Compound, Symmetry, Method, Formation energy per atom [eV/atom]
Nb4Ni3PtSi8, I-42m, PET-OMat-S (machine-learned potential), -0.6